With r2SCAN+rVV10, we obtain for AsKTc (P4/nmm) a bulk modulus B_0 of 25 GPa.